DFT results

Compound; System; Functional; Remark; Result
C adsorbed on Al/Ni-terminated NiAl(110); 1.4 C atoms/nm², most stable site; rev-vdW-DF2; -; "maximal displacement magnitude among host atoms 0.35 Å; deformation energy E_def of the host lattice 0.46 eV"
transition state for diffusion of C into the Al-terminated θ-CuAl2(001) surface; 1.4 C atoms/nm², between its most stable site on the surface and that up to 2.15 Å deep; rev-vdW-DF2; -; "maximal displacement magnitude among host atoms 0.53 Å; deformation energy E_def of the host lattice 0.36 eV"
transition state for N penetration into the Ru(0001) surface; the most weakly bound atom of an adsorbed layer of 10.5 N atoms/nm² (6 per cell), with the others left on the surface, between its most stable site up to 2.15 Å deep and that 2.15 to 4.3 Å deep; rev-vdW-DF2; -; "magnitude of the largest host-atom displacement from all N in the simulation cell 0.40 Å; N-induced host strain energy (supercell total for all N atoms) 2.67 eV"
subsurface interstitial H under the Rh(110) surface; 1.6 H atoms/nm², most stable site 2.15 to 4.3 Å deep; rev-vdW-DF2; -; "maximal displacement magnitude among host atoms 0.05 Å; deformation energy E_def of the host lattice 0.09 eV"
transition state for N penetration into the Si-terminated NiSi2(111) surface; 2.0 N atoms/nm², between its most stable site up to 2.58 Å deep and that 2.58 to 5.16 Å deep; rev-vdW-DF2; -; "maximal displacement magnitude among host atoms 0.48 Å; deformation energy E_def of the host lattice 1.38 eV"
subsurface interstitial H under the ferromagnetic Ni(111) surface; 2.1 H atoms/nm², most stable site up to 2.15 Å deep; rev-vdW-DF2; -; "maximal displacement magnitude among host atoms 0.07 Å; deformation energy E_def of the host lattice 0.08 eV"
surface-bound Si atom on the Al-terminated RuAl(100) slab; 1.4 Si atoms/nm², most stable site; rev-vdW-DF2; -; "maximal displacement magnitude among host atoms 0.12 Å; deformation energy E_def of the host lattice 0.28 eV"
transition state for N penetration into the Ir(100) surface; 1.7 N atoms/nm², between its most stable site up to 2.15 Å deep and that 2.15 to 4.3 Å deep; rev-vdW-DF2; "the real surface reconstructs, unlike this one; the saddle leads to a state with a displaced host atom"; "maximal displacement magnitude among host atoms 1.81 Å; deformation energy E_def of the host lattice 3.37 eV"
transition state for diffusion of O into the Si-terminated C54-TiSi2(111) surface; axes a < b < c, the most weakly bound atom of an adsorbed layer of 10.3 O atoms/nm² (7 per cell), with the others left on the surface, between its most stable site up to 2.15 Å deep and that 2.15 to 4.3 Å deep; rev-vdW-DF2; the clean surface is partly reconstructed; "magnitude of the largest host-atom displacement from all O in the simulation cell 1.12 Å; O-induced host strain energy (supercell total for all O atoms) 4.53 eV"
subsurface hydrogen occupying an interstitial position in Mo(110); the most weakly bound atom of an adsorbed layer of 14.3 H atoms/nm² (8 per cell), with the others left on the surface, most stable site up to 2.15 Å deep; rev-vdW-DF2; -; "magnitude of the largest host-atom displacement from all H in the simulation cell 0.16 Å; H-induced host strain energy (supercell total for all H atoms) 0.47 eV"
transition state for H penetration into the W(110) surface; 1.8 H atoms/nm², between its most stable site up to 2.15 Å deep and that 2.15 to 4.3 Å deep; rev-vdW-DF2; -; "maximal displacement magnitude among host atoms 0.11 Å; deformation energy E_def of the host lattice 0.29 eV"
Al/Sc-terminated Al3Sc(111) with H in a subsurface interstitial position; 1.1 H atoms/nm², most stable site up to 2.15 Å deep; rev-vdW-DF2; -; "maximal displacement magnitude among host atoms 0.31 Å; deformation energy E_def of the host lattice 0.20 eV"
F/Pt(111); 2.1 F atoms/nm², most stable site; rev-vdW-DF2; -; "maximal displacement magnitude among host atoms 0.06 Å; deformation energy E_def of the host lattice 0.03 eV"
F absorbed interstitially just under the Si-terminated (112) surface of WSi2 (tetragonal); 1.2 F atoms/nm², most stable site up to 2.15 Å deep; rev-vdW-DF2; -; "maximal displacement magnitude among host atoms 1.19 Å; deformation energy E_def of the host lattice 1.72 eV"
subsurface interstitial H under the Ru/Si-terminated CsCl-type RuSi(110) surface; the most weakly bound atom of an adsorbed layer of 9.6 H atoms/nm² (7 per cell), with the others left on the surface, most stable site up to 2.15 Å deep; rev-vdW-DF2; -; "magnitude of the largest host-atom displacement from all H in the simulation cell 0.45 Å; H-induced host strain energy (supercell total for all H atoms) 0.72 eV"
O/Cu(100); 1.7 O atoms/nm², most stable site; rev-vdW-DF2; -; "maximal displacement magnitude among host atoms 0.10 Å; deformation energy E_def of the host lattice 0.10 eV"